Q: What does DD-r²SCAN give for O on C's site next to P on Si's site in 4H-SiC [P63mc] (in its lowest form at each charge) (remark: not checked against measurements)?
A: The trace of the relaxation volume tensor for q = +1, EF at the VBM is 0.6 Å³, the V_rel (q = +1, EF = CBM) is 1.1 Å³, the sensitivity of the defect formation energy to biaxial tensile strain in the (001) plane, charge state +1, electron chemical potential at the VBM is -116 meV/%, the strain sensitivity of the defect formation energy under [100] uniaxial tensile stress, signed minimum over orientations (q = +1, Fermi level at VBM) is -104 meV/% and the upper limit over orientations of the formation energy vs. tensile strain slope, uniaxial stress along [100], charge +1, Fermi energy at the valence band edge is 69 meV/%.

Q: What does DD-r²SCAN give for Sn at the Si position (Sn_{Si}) in Si2N2O [Cmc21] (lowest formation energy configuration for each q) (remark: not checked against measurements)?
A: The relaxation volume in charge state 0 is 11.1 Å³, the rate of change of formation energy with (001) in-plane biaxial tensile strain at charge 0 is -176 meV/% and the slope of defect formation energy vs. axial tensile strain, uniaxial stress in the [100] direction, q = 0 is -82 meV/%.

Q: What does PBEsol give for interstitial B in HfO2 [Pca21] (in the lowest form on its migration path) (remark: a rival form or path lies close; not checked against measurements)?
A: The trace of the relaxation volume tensor for q = -1, EF at the VBM is 6.7 Å³ and the V_rel (q = -1, EF = CBM) is 4.9 Å³.

Task: estimate the r2SCAN result for interstitial W in diamond cubic Si [Fd-3m] (in its lowest form at each charge).
Answer: relaxation volume in charge state 0 2.4 Å³, rate of change of formation energy with (001) in-plane biaxial tensile strain at charge 0 -18 meV/% and slope of defect formation energy vs. axial tensile strain, uniaxial stress in the [110] direction, q = 0 -9 meV/%

Task: estimate the DD-r²SCAN result for a defect pair of Hf at the Al position and O at the N position (Hf_{Al}–O_{N}) in wurtzite AlN [P63mc] (lowest formation energy configuration for each q) (remark: not checked against measurements).
Answer: trace of the relaxation volume tensor for q = +1, EF at the VBM 8.3 Å³, V_rel (q = +1, EF = CBM) 15.3 Å³, sensitivity of the defect formation energy to biaxial tensile strain in the (001) plane, charge state +1, electron chemical potential at the VBM -105 meV/%, strain sensitivity of the defect formation energy under [100] uniaxial tensile stress, signed minimum over orientations (q = +1, Fermi level at VBM) -51 meV/% and upper limit over orientations of the formation energy vs. tensile strain slope, uniaxial stress along [100], charge +1, Fermi energy at the valence band edge -21 meV/%

Task: estimate the HSE06 result for Zn at the Al position (Zn_{Al}) in alpha-Al2O3 [R-3c] (lowest formation energy configuration for each q) (remark: not checked against measurements).
Answer: trace of the relaxation volume tensor for q = +1, EF at the VBM 4.6 Å³ and V_rel (q = +1, EF = CBM) 12.8 Å³

Task: estimate the DD-r²SCAN result for an interstitial H atom (H_{i}) in periclase (MgO) (lowest formation energy configuration for each q) (remark: not checked against measurements).
Answer: trace of the relaxation volume tensor for q = +1, EF at the VBM 4.5 Å³, V_rel (q = +1, EF = CBM) 14.8 Å³, sensitivity of the defect formation energy to biaxial tensile strain in the (001) plane, charge state +1, electron chemical potential at the VBM -71 meV/%, strain sensitivity of the defect formation energy under [110] uniaxial tensile stress, signed minimum over orientations (q = +1, Fermi level at VBM) -53 meV/% and upper limit over orientations of the formation energy vs. tensile strain slope, uniaxial stress along [110], charge +1, Fermi energy at the valence band edge -14 meV/%

Task: estimate the r2SCAN result for Si on C's site in rock-salt TaC [Fm-3m] (remark: not checked against measurements).
Answer: V_rel 11.0 Å³, strain derivative of the formation energy under tensile biaxial strain in the (001) plane -378 meV/% and strain derivative of the defect formation energy under uniaxial tension along [100] -160 meV/%

Task: estimate the RPBE result for a Cu-vacancy complex (Cu_{Ni}–V_{Ni}) in Ni [Fm-3m] (in the lowest-energy configuration along its migration path) (remark: a rival form or path lies close; this method missed its lab check).
Answer: V_rel -2.7 Å³

Task: estimate the r2SCAN result for a Mn substitutional (Mn_{Ir}) in fcc Ir (remark: the same calculation in PBEsol missed its lab check).
Answer: V_rel -0.9 Å³, strain derivative of the formation energy under tensile biaxial strain in the (111) plane 31 meV/% and strain derivative of the defect formation energy under uniaxial tension along [100] 9 meV/%

Task: estimate the r2SCAN result for Si vacancy in HfSi2 [Cmcm] (the 4c Si site whose nearest neighbor is Si at 2.58 Å).
Answer: defect relaxation volume (216-site supercell) -2.9 Å³ and vacancy-to-nearest-Si distance 2.55 Å

Task: estimate the HSE06 result for interstitial O (O_{i}) in monoclinic ZrO2 [P21/c] (lowest formation energy configuration for each q) (remark: not checked against measurements).
Answer: relaxation volume in charge state 0 3.1 Å³, rate of change of formation energy with (001) in-plane biaxial tensile strain at charge 0 -41 meV/% and slope of defect formation energy vs. axial tensile strain, uniaxial stress in the [100] direction, q = 0 -5 meV/%